Simulation summary

crystal, system, functional, remark, result
4H-SiC (P63mc) doped with 7.6×10²⁰ cm⁻³ Te (1.56% of the C sublattice), "neutral charge state, periodic dopant images, hexagonal site coordinated by 4 Si, cell held at the pristine r2SCAN lattice, point symmetry m (Cs), SOC neglected", LAK on r²SCAN geometries, "not checked against measurements; another form is close in energy, and other methods may prefer it", "energy of the lowest split conduction-band-edge level in the doped crystal relative to the undoped edge -1.125 eV; CB-edge spectral weight in the lowest split level 12 %; dopant-induced shift of the second-lowest CBM sublevel -0.151 eV; spectral weight (split conduction band edge, 2nd-lowest level) 16 %; doping-induced shift of the third-lowest sublevel of the split conduction band edge -0.028 eV; percentage spectral weight of the third-lowest split CBM level 58 %"
4H-SiC (P63mc) doped with 7.6×10²⁰ cm⁻³ Tl (1.56% of the C sublattice), "uncharged dopants in a regular array, each on a hexagonal site next to 4 silicon atoms, r2SCAN lattice as before doping, 3m symmetry at the dopant, SOC ignored", r2SCAN, "not checked against measurements; another form is close in energy, and other methods may prefer it", "shift due to doping of the lowest-lying minority-spin state of the split conduction band minimum (CBM) -0.127 eV; minority-spin spectral weight of the lowest CBM sublevel 21 %; doping-induced energy shift of the second-lowest CBM sublevel, minority spin 0.066 eV; host CBM character of the second-lowest CBM-derived minority-spin level 71 %"
rutile GeO2 (P42/mnm) doped with Ta on 6.25% of the Ge sites (2.2×10²¹ cm⁻³), "regularly spaced neutral dopants, constrained to the pristine r2SCAN cell, no SO coupling", LAK on r²SCAN geometries, not checked against measurements; the conduction band edge is ill-defined, "doping-induced shift of the lowest sublevel of the split conduction band edge (majority spin) 0.085 eV; lowest majority-spin CBM sublevel spectral weight 11 %; energy shift upon doping of the second-lowest majority-spin level of the split conduction band minimum 0.289 eV; second-lowest split CB-edge level spectral weight, majority spin 81 %"
"MgZnO2 (space group 26, Pmc2₁) with an Sn concentration of 6.6×10²⁰ cm⁻³ on Mg sites (3.12% of them)", "non-SOC calculation, ordered alloy host at its undoped r2SCAN lattice constants, periodic neutral impurity array", TASK on r²SCAN geometries, not checked against measurements, "energy of the lowest split conduction-band-edge level in the doped crystal relative to the undoped edge -2.124 eV; CB-edge spectral weight in the lowest split level 12 %; dopant-induced shift of the second-lowest CBM sublevel 0.198 eV; spectral weight (split conduction band edge, 2nd-lowest level) 86 %"
GaAlAs2 (P-4m2) containing 1.4×10²¹ Si atoms/cm³ in place of 6.25% of the As atoms, "non-SOC calculation, ordered alloy host at its undoped r2SCAN lattice constants, periodic neutral impurity array", TASK on r²SCAN geometries, not checked against measurements, "energy of the lowest split conduction-band-edge level in the doped crystal relative to the undoped edge 0.067 eV; CB-edge spectral weight in the lowest split level 50 %; dopant-induced shift of the second-lowest CBM sublevel 0.196 eV; spectral weight (split conduction band edge, 2nd-lowest level) 48 %"
Mg-substituted 3C-SiC (F-43m) at a doping level of 1.5×10²¹ atoms/cm³ (3.12% of C lattice positions), "neutral dopants in a periodic supercell, lattice constants fixed at the undoped r2SCAN values, 3m site symmetry, without SOC", r2SCAN, "not checked against measurements; another form is close in energy, and other methods may prefer it; the conduction band edge is ill-defined", "energy of the lowest split conduction-band-edge level in the doped crystal relative to the undoped edge -0.275 eV; CB-edge spectral weight in the lowest split level 26 %; dopant-induced shift of the second-lowest CBM sublevel 0.037 eV; spectral weight (split conduction band edge, 2nd-lowest level) 39 %; doping-induced shift of the third-lowest sublevel of the split conduction band edge 0.078 eV; percentage spectral weight of the third-lowest split CBM level 31 %"
cubic BN (F-43m) with O on 6.25% of the N sites (5.3×10²¹ cm⁻³), "periodic array of neutral dopants, at the undoped r2SCAN lattice, no spin-orbit coupling", LAK on r²SCAN geometries, not checked against measurements, "energy of the lowest split conduction-band-edge level in the doped crystal relative to the undoped edge -1.173 eV; CB-edge spectral weight in the lowest split level 31 %; dopant-induced shift of the second-lowest CBM sublevel 0.216 eV; spectral weight (split conduction band edge, 2nd-lowest level) 66 %"
R3m-phase InGaZnO4 doped on the Zn site at Re/(Re + Zn) = 11.1 at.% (1.4×10²¹ Re atoms/cm³), "layer-segregated Ga–Zn crystal, periodic neutral dopants, host r2SCAN lattice, Wyckoff site symmetry 1, SOC off", HSE06 on r²SCAN geometries, "not checked against measurements; another form is close in energy, and other methods may prefer it", "doping-induced shift of the lowest sublevel of the split conduction band edge (majority spin) -0.913 eV; lowest majority-spin CBM sublevel spectral weight 26 %; energy shift upon doping of the second-lowest majority-spin level of the split conduction band minimum 0.031 eV; second-lowest split CB-edge level spectral weight, majority spin 72 %"
sulfur-doped 2H-MoSe2 (P63/mmc) at a doping concentration of 2.0×10²¹ cm⁻³ (6.25% of Se sites), "bulk layered structure, periodically repeated neutral impurities, r2SCAN+rVV10 lattice of the pure host, spin-orbit coupling not included", r²SCAN on r²SCAN+rVV10 geometries, not checked against measurements, "energy of the lowest split conduction-band-edge level in the doped crystal relative to the undoped edge 0.008 eV; CB-edge spectral weight in the lowest split level 88 %; dopant-induced shift of the second-lowest CBM sublevel 0.067 eV; spectral weight (split conduction band edge, 2nd-lowest level) 7 %"
GaAlAs2 (P-4m2) with a substitutional Mg concentration of 3.4×10²⁰/cm³ (3.12% of Ga lattice sites), "non-SOC calculation, ordered alloy host at its undoped r2SCAN lattice constants, periodic neutral impurity array", r2SCAN, not checked against measurements, "energy of the lowest split conduction-band-edge level in the doped crystal relative to the undoped edge 0.029 eV; CB-edge spectral weight in the lowest split level 81 %; dopant-induced shift of the second-lowest CBM sublevel 0.155 eV; spectral weight (split conduction band edge, 2nd-lowest level) 14 %"
"C-doped InSb (F-43m, 9.0×10²⁰ cm⁻³, 6.25% of In sites substituted)", "ordered doping with neutral centers, lattice parameters constrained to undoped r2SCAN+rVV10 values, excluding spin-orbit coupling", r2SCAN, not checked against measurements; its carriers are neither clearly free nor bound; the conduction band edge is ill-defined, "energy of the lowest split conduction-band-edge level in the doped crystal relative to the undoped edge -0.783 eV; CB-edge spectral weight in the lowest split level 61 %; dopant-induced shift of the second-lowest CBM sublevel 1.036 eV; spectral weight (split conduction band edge, 2nd-lowest level) 34 %"
2H-MoS2 (P63/mmc) with Ru on 4.17% of the Mo sites (7.7×10²⁰ cm⁻³), "bulk layered crystal, periodic array of neutral dopants, at the undoped r2SCAN+rVV10 lattice, site symmetry mm2, no spin-orbit coupling", HSE06 on r²SCAN+rVV10 geometries, "not checked against measurements; another form is close in energy, and other methods may prefer it", "energy of the lowest split conduction-band-edge level in the doped crystal relative to the undoped edge -0.169 eV; CB-edge spectral weight in the lowest split level 15 %; dopant-induced shift of the second-lowest CBM sublevel 0.031 eV; spectral weight (split conduction band edge, 2nd-lowest level) 62 %; doping-induced shift of the third-lowest sublevel of the split conduction band edge 0.130 eV; percentage spectral weight of the third-lowest split CBM level 10 %"
4H-SiC (P63mc) doped with 7.6×10²⁰ cm⁻³ Mg (1.56% of the C sublattice), "neutral charge state, periodic dopant images, hexagonal site coordinated by 4 Si, cell held at the pristine r2SCAN lattice, point symmetry m (Cs), SOC neglected", r2SCAN, "not checked against measurements; another form is close in energy, and other methods may prefer it", "shift due to doping of the lowest-lying minority-spin state of the split conduction band minimum (CBM) -1.341 eV; minority-spin spectral weight of the lowest CBM sublevel 9 %; doping-induced energy shift of the second-lowest CBM sublevel, minority spin 0.036 eV; host CBM character of the second-lowest CBM-derived minority-spin level 62 %; doping-induced shift of the third-lowest level into which the conduction band edge splits, minority spin 0.241 eV; spectral weight of the third-lowest level into which the conduction band edge splits, minority spin 12 %"
bulk BAs (F-43m) in which C substitutes for 3.12% of the B (N_C = 1.1×10²¹ cm⁻³), "regularly spaced neutral dopants, constrained to the pristine r2SCAN cell, no SO coupling", TASK on r²SCAN geometries, not checked against measurements; its carriers are neither clearly free nor bound, "energy of the lowest split conduction-band-edge level in the doped crystal relative to the undoped edge -0.208 eV; CB-edge spectral weight in the lowest split level 57 %; dopant-induced shift of the second-lowest CBM sublevel -0.034 eV; spectral weight (split conduction band edge, 2nd-lowest level) 32 %; doping-induced shift of the third-lowest sublevel of the split conduction band edge 0.667 eV; percentage spectral weight of the third-lowest split CBM level 10 %"
4H-SiC (P63mc) with Ti on 2.78% of the Si sites (1.3×10²¹ cm⁻³), "periodic array of neutral dopants, site beside 4 C (quasi-cubic), at the undoped r2SCAN lattice, site symmetry 3m, no spin-orbit coupling", LAK on r²SCAN geometries, "not checked against measurements; another form is close in energy, and other methods may prefer it", "energy of the lowest split conduction-band-edge level in the doped crystal relative to the undoped edge -0.252 eV; CB-edge spectral weight in the lowest split level 45 %; dopant-induced shift of the second-lowest CBM sublevel -0.010 eV; spectral weight (split conduction band edge, 2nd-lowest level) 10 %; doping-induced shift of the third-lowest sublevel of the split conduction band edge 0.161 eV; percentage spectral weight of the third-lowest split CBM level 36 %"
"V-doped SiGe (F-43m, 7.3×10²⁰ cm⁻³, 3.12% of Si sites substituted)", "non-SOC calculation, ordered alloy host at its undoped r2SCAN lattice constants, periodic neutral impurity array", LAK on r²SCAN geometries, not checked against measurements, "doping-induced shift of the lowest sublevel of the split conduction band edge (majority spin) 0.016 eV; lowest majority-spin CBM sublevel spectral weight 71 %; energy shift upon doping of the second-lowest majority-spin level of the split conduction band minimum 0.172 eV; second-lowest split CB-edge level spectral weight, majority spin 8 %; doping-induced energy shift of the 3rd-lowest sublevel of the split conduction band edge, majority spin 0.423 eV; spectral weight of the third-lowest CBM-derived level (majority spin) 13 %"
"Zn-doped Ge (Fd-3m, 6.8×10²⁰ cm⁻³, 1.56 at.% substitutional Zn)", "periodic charge-neutral doping, pristine r2SCAN lattice constants, SOC not included, using the L-valley conduction band edge", HSE06 on r²SCAN geometries, not checked against measurements, "energy of the lowest split conduction-band-edge level in the doped crystal relative to the undoped edge 0.002 eV; CB-edge spectral weight in the lowest split level 7 %; dopant-induced shift of the second-lowest CBM sublevel 0.056 eV; spectral weight (split conduction band edge, 2nd-lowest level) 74 %; doping-induced shift of the third-lowest sublevel of the split conduction band edge 0.269 eV; percentage spectral weight of the third-lowest split CBM level 14 %"
S-site-doped 2H-MoS2 (P63/mmc) with an atomic ratio I/(S + I) of 2.08% (7.7×10²⁰ cm⁻³), "bulk layered structure, periodically repeated neutral impurities, r2SCAN+rVV10 lattice of the pure host, spin-orbit coupling not included", HSE06 on r²SCAN+rVV10 geometries, not checked against measurements; its carriers are neither clearly free nor bound, "doping-induced shift of the lowest sublevel of the split conduction band edge (majority spin) -0.485 eV; lowest majority-spin CBM sublevel spectral weight 19 %; energy shift upon doping of the second-lowest majority-spin level of the split conduction band minimum -0.031 eV; second-lowest split CB-edge level spectral weight, majority spin 66 %; doping-induced energy shift of the 3rd-lowest sublevel of the split conduction band edge, majority spin 0.066 eV; spectral weight of the third-lowest CBM-derived level (majority spin) 7 %"
"O-doped AlAs (F-43m, 3.4×10²⁰ cm⁻³, 1.56% of As sites substituted)", "neutral dopants in a periodic supercell, lattice constants fixed at the undoped r2SCAN values, 3m site symmetry, without SOC", LAK on r²SCAN geometries, not checked against measurements, "shift due to doping of the lowest-lying minority-spin state of the split conduction band minimum (CBM) 0.011 eV; minority-spin spectral weight of the lowest CBM sublevel 66 %; doping-induced energy shift of the second-lowest CBM sublevel, minority spin 0.119 eV; host CBM character of the second-lowest CBM-derived minority-spin level 27 %"
S-site-doped 2H-WS2 (P63/mmc) with an atomic ratio Cl/(S + Cl) of 1% (3.7×10²⁰ cm⁻³), "no SOC, bulk layered, periodic neutral dopants at the undoped r2SCAN+rVV10 lattice constants, m site", TASK on r²SCAN+rVV10 geometries, "not checked against measurements; another form is close in energy, and other methods may prefer it", "doping-induced shift of the lowest sublevel of the split conduction band edge (majority spin) -0.040 eV; lowest majority-spin CBM sublevel spectral weight 75 %; energy shift upon doping of the second-lowest majority-spin level of the split conduction band minimum 0.026 eV; second-lowest split CB-edge level spectral weight, majority spin 10 %"
MgZnO2 (Pmc21) with Hf on 3.12% of the Zn sites (6.6×10²⁰ cm⁻³), "ordered alloy, periodic array of neutral dopants, at the undoped r2SCAN lattice, no spin-orbit coupling", r2SCAN, not checked against measurements; the conduction band edge is ill-defined, "energy of the lowest split conduction-band-edge level in the doped crystal relative to the undoped edge -0.220 eV; CB-edge spectral weight in the lowest split level 78 %; dopant-induced shift of the second-lowest CBM sublevel 0.770 eV; spectral weight (split conduction band edge, 2nd-lowest level) 20 %"
heavily Bi-doped In2O3 (Ia-3) with 1.56% substitution on the In sublattice (4.8×10²⁰ cm⁻³), "dopants: neutral and periodic, site neighbors: 6 O, lattice: undoped r2SCAN, site symmetry: -3, SOC: off", LAK on r²SCAN geometries, "not checked against measurements; another form is close in energy, and other methods may prefer it; the conduction band edge is ill-defined", "energy of the lowest split conduction-band-edge level in the doped crystal relative to the undoped edge -1.016 eV; CB-edge spectral weight in the lowest split level 23 %; dopant-induced shift of the second-lowest CBM sublevel 0.236 eV; spectral weight (split conduction band edge, 2nd-lowest level) 76 %"
"Pb-doped InP (F-43m, 6.25% of In sites substituted, 1.2×10²¹ cm⁻³)", "periodic doping, neutral charge state, lattice vectors held at pristine r2SCAN+rVV10 values, SOC off", TASK on r²SCAN geometries, not checked against measurements; its carriers are neither clearly free nor bound; the conduction band edge is ill-defined, "shift due to doping of the lowest-lying minority-spin state of the split conduction band minimum (CBM) -0.573 eV; minority-spin spectral weight of the lowest CBM sublevel 52 %; doping-induced energy shift of the second-lowest CBM sublevel, minority spin 0.360 eV; host CBM character of the second-lowest CBM-derived minority-spin level 46 %"
"N-doped Si (Fd-3m, 2.3×10²⁰ cm⁻³, 0.463 at.% substitutional N)", "neutral dopants in a periodic supercell, lattice constants fixed at the undoped r2SCAN values, 3m site symmetry, without SOC", TASK on r²SCAN geometries, "not checked against measurements; another form is close in energy, and other methods may prefer it", "shift due to doping of the lowest-lying minority-spin state of the split conduction band minimum (CBM) -0.084 eV; minority-spin spectral weight of the lowest CBM sublevel 32 %; doping-induced energy shift of the second-lowest CBM sublevel, minority spin 0.014 eV; host CBM character of the second-lowest CBM-derived minority-spin level 48 %; doping-induced shift of the third-lowest level into which the conduction band edge splits, minority spin 0.181 eV; spectral weight of the third-lowest level into which the conduction band edge splits, minority spin 17 %"
"heavily carbon-doped AlN (P63mc, 2.78% of the aluminum replaced, 1.3×10²¹ dopant atoms/cm³)", "neutral dopant superlattice, lattice fixed at the undoped r2SCAN value, C_s site, without SOC", LAK on r²SCAN geometries, not checked against measurements; the conduction band edge is ill-defined, "shift due to doping of the lowest-lying minority-spin state of the split conduction band minimum (CBM) -0.303 eV; minority-spin spectral weight of the lowest CBM sublevel 31 %; doping-induced energy shift of the second-lowest CBM sublevel, minority spin -0.070 eV; host CBM character of the second-lowest CBM-derived minority-spin level 54 %; doping-induced shift of the third-lowest level into which the conduction band edge splits, minority spin 0.806 eV; spectral weight of the third-lowest level into which the conduction band edge splits, minority spin 10 %"
"B-doped InSb (F-43m, 4.5×10²⁰ cm⁻³, 3.12% of In sites substituted)", "ordered doping with neutral centers, lattice parameters constrained to undoped r2SCAN+rVV10 values, excluding spin-orbit coupling", LAK on r²SCAN geometries, not checked against measurements, "energy of the lowest split conduction-band-edge level in the doped crystal relative to the undoped edge -0.180 eV; CB-edge spectral weight in the lowest split level 86 %; dopant-induced shift of the second-lowest CBM sublevel 0.481 eV; spectral weight (split conduction band edge, 2nd-lowest level) 10 %"